compound & space group & system & functional & remark & result & expt. \\
\hline
cubic Na$_2$O & Fd$\bar{3}$m, no. 227 & biaxial ε$_∥$ = +2%, (111) plane & r²SCAN0 & - & calculated band gap 3.12 eV & - \\
hexagonal ZrCuAl & P$\bar{6}$2m, no. 189 & - & DFT-HSE06 & without LO-TO splitting & highest phonon wavenumber at q = 0 (without LO–TO splitting) 339 cm^-1 & - \\
orthorhombic WMoCo & Imm2, no. 44 & - & RPA@r²SCAN & doubtful: it includes the strain energy of another functional's geometry & enthalpy of formation 0.34 eV/atom & - \\
Ga2TaPO8 & Cmmm & at 6 GPa & DFT-r2SCAN & - & Debye temperature from elastic constants 682.0 K & - \\
trigonal Ti$_5$Mo$_4$ & P$\bar{3}$m1, no. 164 & biaxial ε$_∥$ = +2.4%, (10$\bar{1}$0) plane & DFT-HSE06 & - & atomic volume 16.3 Å³/atom & - \\
Mn3Pt & Pm-3n & - & DFT (LDA) & - & mean density of states in a window of roughly ±0.2 eV centred on E$_F$ 2.060 states/eV per atom; spin polarisation of the electronic states near the Fermi level 40.57 %; highest spin magnetic moment among all atomic sites 2.614 μB & Mn3Pt (phase not stated): ordered moment = 3 μB (for Mn, triangular structure, neutron diffraction) \\
orthorhombic Rh$_5$Ni & Cmmm, no. 65 & same cell size and shape as Rh$_5$Pt & r²SCAN+rVV10 & - & magnetic moment per atom 0.55 μB per atom & - \\
cubic LuLa$_3$O & Pm$\bar{3}$m, no. 221 & - & DFT-HSE06 & - & calculated band gap 0.00 eV & - \\
orthorhombic CuCoF$_4$ & Immm, no. 71 & - & PBEsol+DMFT & - & maximum dynamically screened moment of a d shell in the paramagnetic state 2.908 μB; maximum instantaneous local moment of a d shell 2.924 μB & - \\
NpMn2Si2 & I4/mmm & - & optB86b-vdW+SOC & - & magnetic moment per atom 1.24 μB per atom & - \\
Sc4TiCd5 & P4/mmm & - & MACE-MPA-0 (machine-learned potential) & without LO-TO splitting & highest phonon wavenumber at q = 0 (without LO–TO splitting) 173 cm^-1 & - \\
Co3CuIn2 & P3m1 & - & DFT-PBEsol & - & magnetic moment per atom 0.73 μB per atom & - \\
tetragonal HfTaZr & I4mm, no. 107 & - & vdW-DF3-opt2 & - & mean density of states in a window of roughly ±0.2 eV centred on E$_F$ 1.594 states/eV per atom; Fermi velocity averaged over the Fermi surface 3.550 10⁵ m/s & - \\
cubic LaAg$_3$O$_4$ & Pm$\bar{3}$n, no. 223 & - & HSEsol & - & calculated band gap 0.00 eV & - \\
tetragonal Rb$_2$SBr$_4$ & I4/mmm, no. 139 & - & DFT-HSE06 & doubtful: two programs disagree under PBEsol & orientationally averaged effective hole mass (harmonic average) 6.920 mₑ & - \\
tetragonal Ca$_7$Bi$_3$O$_2$ & I4/mmm, no. 139 & biaxial ε$_∥$ = +2.4%, (001) plane & HSEsol & doubtful & ΔE vs. the undeformed cell 6.011 meV atom⁻¹ & - \\